[DFT (r2SCAN)] C3N6Sc2(01-12) (space group R-3c), terminated by N over C: outward displacement of the outermost N atoms relative to the slab centre = -0.17 Å